crystal & case & functional & remark & result \\
\hline
2H-MoTe2 (space group P63/mmc) with Se replacing 1% of the Te atoms (2.6×10²⁰ cm⁻³) & ordered uncharged dopants in a bulk layered crystal, r2SCAN+rVV10-optimized lattice of the undoped material, spin-orbit effects ignored & LAK on r2SCAN+rVV10 geometries & the same calculation in HSE06 missed its lab check & theoretical change in the band gap on doping (between the host-like band edges) 0.001 eV \\
Be-substituted AlSb (F-43m, 3.12% Be occupancy on the Al site, 5.4×10²⁰ cm⁻³) & periodically repeated neutral impurity, at the pure host's r2SCAN+rVV10 lattice constants, SOC not included & TASK on r2SCAN geometries & the same calculation in HSE06 missed its lab check & theoretical change in the band gap on doping (between the host-like band edges) -0.025 eV \\
MgZnO2 (Pmc21) with In on 12.5% of the Mg sites (2.6×10²¹ cm⁻³) & ordered alloy, periodic array of neutral dopants, at the undoped r2SCAN lattice, no spin-orbit coupling & LAK on r2SCAN geometries & the same calculation in HSE06 missed its lab check & theoretical change in the band gap on doping (between the host-like band edges) -0.413 eV \\
P-4m2 phase of Si3Ge with thallium substituted for 6.25% of its germanium atoms (7.5×10²⁰ dopants per cm³) & non-SOC calculation, ordered alloy host at its undoped r2SCAN lattice constants, periodic neutral impurity array & r2SCAN & the same calculation in HSE06 missed its lab check & theoretical change in the band gap on doping (between the host-like band edges) -0.149 eV \\
Hf-doped GaN (P63mc, 6.25% of Ga sites substituted, 2.7×10²¹ cm⁻³) & regularly spaced neutral dopants, constrained to the pristine r2SCAN cell, no SO coupling & LAK on r2SCAN geometries & the same calculation in HSE06 missed its lab check & theoretical change in the band gap on doping (between the host-like band edges) 0.045 eV \\
As-doped diamond (Fd-3m) with [As] = 2.8×10²¹ cm⁻³ (1.56 at.% on C sites) & regularly spaced neutral dopants, constrained to the pristine r2SCAN cell, no SO coupling & TASK on r2SCAN geometries & the same calculation in HSE06 missed its lab check & theoretical change in the band gap on doping (between the host-like band edges) -0.207 eV \\
2H-MoS2 (space group P63/mmc) with I replacing 2.08% of the S atoms (7.7×10²⁰ cm⁻³) & ordered uncharged dopants in a bulk layered crystal, r2SCAN+rVV10-optimized lattice of the undoped material, spin-orbit effects ignored & LAK on r2SCAN+rVV10 geometries & not checked against measurements; its carriers are neither clearly free nor bound & theoretical change in the band gap on doping (between the host-like band edges) -0.067 eV \\
4H-SiC (P63mc) with Pb on 2.78% of the Si sites (1.3×10²¹ cm⁻³) & periodic array of neutral dopants, site beside 4 C (hexagonal), at the undoped r2SCAN lattice, site symmetry 3m, no spin-orbit coupling & HSE06 on r2SCAN geometries & this method missed its lab check; another form is close in energy, and other methods may prefer it & theoretical change in the band gap on doping (between the host-like band edges) -0.047 eV \\
ZnSe (F-43m) with Cl on 1.56% of the Se sites (3.4×10²⁰ cm⁻³) & periodic array of neutral dopants, at the undoped r2SCAN lattice, no spin-orbit coupling & LAK on r2SCAN geometries & the same calculation in HSE06 missed its lab check & theoretical change in the band gap on doping (between the host-like band edges) -0.038 eV \\
C-doped AlN (P63mc, 6.25% of Al sites substituted, 3.0×10²¹ cm⁻³) & neutral dopant array, unrelaxed cell (undoped r2SCAN lattice), site symmetry m, SOC off & HSE06 on r2SCAN geometries & not checked against measurements; other states lie between the host-like edges & theoretical change in the band gap on doping (between the host-like band edges) -0.188 eV; theoretical gap between the doped cell's filled and empty bands (at the sampled k-points) 2.250 eV \\
Al-substituted ZnTe (F-43m, 3.12% Al occupancy on the Zn site, 5.6×10²⁰ cm⁻³) & periodically repeated neutral impurity, at the pure host's r2SCAN+rVV10 lattice constants, SOC not included & r2SCAN & the same calculation in HSE06 missed its lab check & theoretical change in the band gap on doping (between the host-like band edges) -0.019 eV \\
BP:Si (F-43m, [Si] = 1.3×10²¹ cm⁻³, 3.12% of the B sublattice) & regularly spaced neutral dopants, constrained to the pristine r2SCAN cell, no SO coupling & r2SCAN & the same calculation in HSE06 missed its lab check & theoretical change in the band gap on doping (between the host-like band edges) -0.071 eV \\
P-4m2 phase of Si3Ge with tin substituted for 0.521% of its silicon atoms (1.9×10²⁰ dopants per cm³) & ordered-alloy crystal, periodically repeated neutral dopant, C2v site next to 2 Si and 2 Ge, fixed undoped r2SCAN cell, no spin–orbit coupling & TASK on r2SCAN geometries & the same calculation in HSE06 missed its lab check; another form is close in energy, and other methods may prefer it & theoretical change in the band gap on doping (between the host-like band edges) -0.009 eV \\
3C-SiC crystal (F-43m) with 1.5×10²¹ magnesium atoms per cubic centimeter incorporated on 3.12% of its carbon sites & neutral dopant in a 3m configuration, repeated periodically, cell clamped at the dopant-free r2SCAN lattice, SO coupling ignored & HSE06 on r2SCAN geometries & not checked against measurements; another form is close in energy, and other methods may prefer it; other states lie between the host-like edges & theoretical change in the band gap on doping (between the host-like band edges) 0.195 eV; theoretical gap between the doped cell's filled and empty bands (at the sampled k-points) 0.575 eV \\
Si-substituted GaSb (F-43m, 3.12% Si occupancy on the Sb site, 5.5×10²⁰ cm⁻³) & periodically repeated neutral impurity, at the pure host's r2SCAN+rVV10 lattice constants, SOC not included & r2SCAN & the same calculation in HSE06 missed its lab check & theoretical change in the band gap on doping (between the host-like band edges) 0.000 eV \\
cubic SrTiO3 (Pm-3m) with Nb on 6.25% of the Ti sites (1.0×10²¹ cm⁻³) & periodic array of neutral dopants, at the undoped r2SCAN lattice, no spin-orbit coupling & HSE06 on r2SCAN geometries & this method missed its lab check; forms that distort the whole host were lower & theoretical change in the band gap on doping (between the host-like band edges) 0.051 eV \\